DFT results

Task: estimate the r2SCAN meta-GGA result for WMn2B4 (Immm, No. 71).
Answer: magnetic moment 0.6 Bohr magnetons per atom

Q: What does r²SCAN+rVV10 give for the (121) surface of CuAuInGaSe4 (I-4)?
A: The surface formation energy is 0.5 J m⁻².

Task: estimate the r²SCAN+rVV10 result for a neutral V_Se center in FeNb4Se8 (P63/mmc, No. 194).
Answer: change in total cell magnetization due to one vacancy 0.20 Bohr magnetons

Q: What does DD-r²SCANH with spin-orbit coupling give for Cd7Ga8SnP8S8 (P1, No. 1)?
A: The calculated band gap is 1.6 eV.

Task: estimate the r²SCAN+rVV10 result for RaCa3Ti4O12 (I4mm, No. 107).
Answer: formation energy from the elements -3.4 eV per atom

Q: What does r²SCAN+rVV10 give for the (113) surface of SrMg6Al2 (P4/mmm)?
A: The work function φ is 3.6 eV.

Q: What does r2SCAN meta-GGA give for Zr8F (P-3m1, No. 164) (nonmagnetic calculation)?
A: The formation energy from the elements is -0.5 eV per atom.

Task: estimate the r2SCAN meta-GGA result for TiFe2Co5 (Pbam, No. 55).
Answer: maximum atomic magnetic moment μ_max 2.98 Bohr magnetons, μ_0M 1.61 T, unsigned degree of spin polarisation at E_F 37 % and min(E_non-FM) − E_FM 143 meV per magnetic atom

Task: estimate the r2SCAN meta-GGA result for a Na_i center in Ba3CaRu2O9 (P63/mmc, No. 194).
Answer: binding energy of a single interstitial Na atom -0.55 eV, voltage for inserting one sodium atom -0.55 V, relaxation volume Ω_rel of an interstitial sodium atom 18.3 Å³ and change in total cell magnetisation on addition of one sodium atom 1 Bohr magnetons

Task: estimate the r²SCAN+rVV10 result for Ca4ZrN4 (P-1, No. 2).
Answer: formation energy from the elements -1.4 eV per atom

Q: What does r2SCAN meta-GGA give for a H_i center in SrPtGa (Pnma, No. 62) (remark: in a cell of 24 atoms)?
A: The binding energy of a single interstitial H atom is 0.23 eV and the relaxation volume Ω_rel of an interstitial hydrogen atom is 9.7 Å³.

Q: What does r2SCAN meta-GGA give for anti-K2NiF4-type Ca4P2O?
A: The mean atomic volume is 22 Å³/atom.

Task: estimate the PBE0 result for Ba(C2H2O4)(C2O4)·2H2O (C2/c).
Answer: calculated band gap 5.8 eV

Q: What does r2SCAN meta-GGA give for Gd3ONSe2 (C2/m, No. 12)?
A: The theoretical density is 7.30 g/cm³, the decomposition energy ΔE_d (compound minus competing phases) is 1 meV/atom and the cohesive energy is 6.04 eV per atom.

Task: estimate the HSE06 hybrid DFT result for La7Ga16HfO36 (P1, No. 1).
Answer: calculated smallest direct gap 2.02 eV

Task: estimate the r2SCAN meta-GGA result for beryllium diphosphide (BeP2) (P21/c, No. 14).
Answer: formation energy from the elements -0.4 eV per atom